DFT results

Within r2SCAN+rVV10, NiSe2 in P-3m1 is found to have an exfoliation energy of 29.9 meV/Å², an exfoliation energy of 108 meV atom⁻¹, an ionisation energy I of the free-standing layer of 5.16 eV and a monolayer EA of 4.97 eV.
Within r2SCAN+rVV10, Hf(SO4)2·4H2O in Fddd is found to have an exfoliation energy of 53.0 meV/Å², an exfoliation energy of 72 meV atom⁻¹, an E_exf (unrelaxed layer) of 68.2 meV/Å² and an ionisation energy I of the free-standing layer of 7.24 eV.
Within r2SCAN+rVV10, rhombohedral AuBa8Rh3 in R-3m is found to have an exfoliation energy of 29.0 meV/Å², an exfoliation energy of 173 meV atom⁻¹, a Fermi-level DOS of the isolated layer of 0.51 per eV per atom, a monolayer WF of 2.22 eV and a layer height h from lowest to highest nucleus of 3.25 Å.
Within r2SCAN+rVV10, Rb2CeBr8 in C2/m is found to have an exfoliation energy of 7.3 meV/Å², an exfoliation energy of 54 meV atom⁻¹, an exfoliation energy for a more favorable stacking order of 9.6 meV/Å², an ionisation energy I of the free-standing layer of 7.36 eV and a monolayer EA of 5.87 eV.
Within r2SCAN+rVV10, monoclinic AgCl6Pa in C2/m is found to have an exfoliation energy of 12.9 meV/Å², an exfoliation energy of 64 meV atom⁻¹ and an ionisation energy I of the free-standing layer of 7.09 eV.
PdTeS in P3m1 was studied in r2SCAN+rVV10, where its exfoliation energy equals 46.9 meV/Å², its exfoliation energy equals 198 meV atom⁻¹, its ΔV_vac across the monolayer equals 1.57 eV and its layer height h from lowest to highest nucleus equals 2.66 Å.
monoclinic MnS6Ti2 in C2/m was studied in r2SCAN+rVV10, where its exfoliation energy equals 18.6 meV/Å², its exfoliation energy equals 61 meV atom⁻¹, its exfoliation energy for a more favorable stacking order equals 20.7 meV/Å² and its ionisation energy I of the free-standing layer equals 5.99 eV.
Ba2MgAu in R3m was studied in r2SCAN+rVV10, where its exfoliation energy equals 32.7 meV/Å², its exfoliation energy equals 160 meV atom⁻¹, its Fermi-level DOS of the isolated layer equals 0.94 per eV per atom, its monolayer WF equals 2.48 eV and its layer height h from lowest to highest nucleus equals 4.35 Å.
rhombohedral ordered Cd0.75Zn0.25Cl2 in R-3m was studied in r2SCAN+rVV10, where its exfoliation energy equals 12.2 meV/Å², its exfoliation energy equals 50 meV atom⁻¹, its ionisation energy I of the free-standing layer equals 8.28 eV, its monolayer EA equals 3.53 eV and its layer height h from lowest to highest nucleus equals 2.94 Å.
trigonal SSeV in P3m1 was studied in r2SCAN+rVV10, where its exfoliation energy equals 23.4 meV/Å², its exfoliation energy equals 75 meV atom⁻¹, its Fermi-level DOS of the isolated layer equals 0.24 per eV per atom, its energy overlap between the valence and conduction bands of a single layer equals 0.33 eV and its ΔV_vac across the monolayer equals 0.36 eV.
Within r2SCAN+rVV10, monoclinic SeTeV in C2/m is found to have an exfoliation energy of 22.1 meV/Å², an exfoliation energy of 80 meV atom⁻¹, an exfoliation energy for a more favorable stacking order of 22.6 meV/Å², a Fermi-level DOS of the isolated layer of 0.42 per eV per atom and a ΔV_vac across the monolayer of 0.54 eV.
Within r2SCAN+rVV10, rhombohedral IrSiSr2 in R3m is found to have an exfoliation energy of 52.1 meV/Å², an exfoliation energy of 194 meV atom⁻¹, a Fermi-level DOS of the isolated layer of 0.83 per eV per atom, a monolayer WF of 3.15 eV and a M_tot (monolayer) of 0.50 μB per formula unit.
Ba8RhIr2 in C2/m was studied in r2SCAN+rVV10, where its exfoliation energy equals 35.5 meV/Å², its exfoliation energy equals 211 meV atom⁻¹, its exfoliation energy for a more favorable stacking order equals 36.1 meV/Å², its Fermi-level DOS of the isolated layer equals 0.86 per eV per atom and its monolayer WF equals 2.53 eV.
trigonal AcAtH2 in P-3m1 was studied in r2SCAN+rVV10, where its exfoliation energy equals 14.9 meV/Å², its exfoliation energy equals 30 meV atom⁻¹ and its ionisation energy I of the free-standing layer equals 6.22 eV.
Within r2SCAN+rVV10, CuZn(OH)3Cl in P21/m is found to have an exfoliation energy of 36.7 meV/Å², an exfoliation energy of 71 meV atom⁻¹, an ionisation energy I of the free-standing layer of 5.48 eV and a monolayer EA of 3.95 eV.
trigonal manganese diselenide in P-3m1 was studied in r2SCAN+rVV10, where its exfoliation energy equals 21.0 meV/Å², its exfoliation energy equals 78 meV atom⁻¹, its monolayer WF equals 5.22 eV and its M_tot (monolayer) equals 3 μB per formula unit.
Hf2TiSe6 in C2/m was studied in r2SCAN+rVV10, where its exfoliation energy equals 17.2 meV/Å², its exfoliation energy equals 68 meV atom⁻¹ and its exfoliation energy for a more favorable stacking order equals 19.6 meV/Å².
monoclinic As3Ge2Si in C2/m was studied in r2SCAN+rVV10, where its exfoliation energy equals 18.1 meV/Å², its exfoliation energy equals 62 meV atom⁻¹, its ionisation energy I of the free-standing layer equals 5.59 eV and its monolayer EA equals 3.85 eV.
Within r2SCAN+U+rVV10, triclinic C6H24Ba2N2NiO24 in P-1 is found to have an exfoliation energy of 25.6 meV/Å², an exfoliation energy of 29 meV atom⁻¹, an E_exf (unrelaxed layer) of 32.3 meV/Å², an ionisation energy I of the free-standing layer of 5.91 eV and a monolayer EA of 2.20 eV.
MgAl2Te4 in R-3m was studied in r2SCAN+rVV10, where its exfoliation energy equals 14.1 meV/Å², its exfoliation energy equals 31 meV atom⁻¹ and its ionisation energy I of the free-standing layer equals 4.66 eV.
PtRhSe4 in P2/m was studied in r2SCAN+rVV10, where its exfoliation energy equals 46.0 meV/Å², its exfoliation energy equals 182 meV atom⁻¹, its Fermi-level DOS of the isolated layer equals 0.94 per eV per atom, its monolayer WF equals 5.82 eV and its M_tot (monolayer) equals 0.33 μB per formula unit.
BaSb2F12 in P-1 was studied in r2SCAN+rVV10, where its exfoliation energy equals 17.5 meV/Å², its exfoliation energy equals 28 meV atom⁻¹ and its ionisation energy I of the free-standing layer equals 11.24 eV.
Within r2SCAN+rVV10, CaHgI4 in P2/m is found to have an exfoliation energy of 11.9 meV/Å², an exfoliation energy of 65 meV atom⁻¹ and an ionisation energy I of the free-standing layer of 6.65 eV.
Within r2SCAN+rVV10, monoclinic AuBa6Ir in C2/m is found to have an exfoliation energy of 35.0 meV/Å², an exfoliation energy of 256 meV atom⁻¹, a Fermi-level DOS of the isolated layer of 0.87 per eV per atom, a monolayer WF of 2.31 eV and a layer height h from lowest to highest nucleus of 4.20 Å.